Simulation summary

At the SCAN level, Rb2CuCl3 (space group I4/mmm) shows a hole mass (harmonic mean over directions) of 2.571 m_e.

According to r²SCAN, ordered Hg0.5Mg0.5S (space group R3m, no. 160) has a hole mass (harmonic mean over directions) of 0.353 m_e.

According to r²SCAN+D4, α-CF4 (P = 3 GPa) (remark: doubtful) has a hole mass (harmonic mean over directions) of 7.055 m_e.

At the mBJ level, MgZnC (space group P-43m) shows a hole mass (harmonic mean over directions) of 0.603 m_e and a median energy of the optical transitions of 5.132 eV.

At the TASK level, Mg6Te5Se (space group C2/m, no. 12) (remark: doubtful) shows a hole mass (harmonic mean over directions) of 0.392 m_e.

At the vdW-DF-C09 level, CrFCl2 (space group Immm, no. 71) ((001) plane strained biaxially by -1%) shows a hole mass (harmonic mean over directions) of 2.720 m_e, a largest spin moment on one atom of 2.842 μB, an energy relative to the unstrained cell of 2.065 meV/atom and a mean in-plane stress, positive in tension of -1.941 GPa.

At the revTPSS level, ordered Hf0.25Ti0.75O2 (space group C2/m, no. 12) shows a hole mass (harmonic mean over directions) of 2.444 m_e.

At the LDA level, Ga4Al3As7 (space group P1, no. 1) shows a hole mass (harmonic mean over directions) of 0.149 m_e and an energy relative to the C2 order with 62% unlike pairs of -0.247 meV/atom.

At the LDA level, Cs3Cl2Br (space group P-6m2, no. 187) (remark: doubtful) shows a hole mass (harmonic mean over directions) of 3.909 m_e.

At the WC level, ordered Cd0.8Zn0.2S (space group R3m, no. 160) shows a hole mass (harmonic mean over directions) of 0.320 m_e.

According to r²SCAN+D3(BJ), C2N2S3 (space group Pnma, no. 62) (constrained to the C2N2Se3 lattice) (remark: doubtful) has a hole mass (harmonic mean over directions) of 3.144 m_e.

According to r²SCAN+D3(BJ), C6H6O4 (space group P21) (at 2 GPa) has a hole mass (harmonic mean over directions) of 2.760 m_e.

At the r²SCAN level, RbIrS2 (space group P63/mmc, no. 194) shows a hole mass (harmonic mean over directions) of 0.915 m_e, a shear modulus (Hill average) of 42.94 GPa, a Young's modulus (Hill average) of 108.6 GPa, an elastic constant C11 of 167.1 GPa and an elastic constant C12 of 61.30 GPa.

At the r²SCAN level, CuAg3Hg2Si2S8 (space group P1, no. 1) (P = 1 GPa) shows a hole mass (harmonic mean over directions) of 0.684 m_e.

According to LDA, SrPbH2O2ClBr (space group P3m1, no. 156) (uniaxial strain ∥ [11-20]: +0.8%) has a hole mass (harmonic mean over directions) of 1.820 m_e, an energy relative to the unstrained cell of 0.159 meV/atom and a uniaxial stress, positive in tension of 0.339 GPa.

According to rVV10, C2H6Zn (space group P21/c, no. 14) (P = 2 GPa) (remark: doubtful) has a hole mass (harmonic mean over directions) of 1.926 m_e.

At the MVS level, HgTl2PbBr4 (space group C2/m, no. 12) ((100) in-plane biaxial strain of -1.5%, no out-of-plane cell relaxation) shows a hole mass (harmonic mean over directions) of 0.433 m_e.

At the r²SCAN+rVV10 level, Mg3Cd2Zn3O8 (space group Cm) shows a hole mass (harmonic mean over directions) of 1.013 m_e.

At the TASK level, Ge2CdS2Te (space group P-3m1) shows a hole mass (harmonic mean over directions) of 0.876 m_e.

According to PBEsol, AcCuTeO6 (space group P312, no. 149) (remark: doubtful) has a hole mass (harmonic mean over directions) of 4.478 m_e.

According to r²SCAN, ordered NaAlSe0.5S1.5 (space group C2, no. 5) (remark: doubtful) has a hole mass (harmonic mean over directions) of 1.762 m_e.

At the r²SCAN+D3(BJ) level, Ag6AsPS6 (space group R3, no. 146) shows a hole mass (harmonic mean over directions) of 0.515 m_e.

According to rSCAN, BaFeTeO6 (space group P312, no. 149) has a hole mass (harmonic mean over directions) of 3.920 m_e and a largest spin moment on one atom of 1.809 μB.

At the SCAN level, RaBi2O6 (space group P-31m, no. 162) shows a hole mass (harmonic mean over directions) of 1.827 m_e.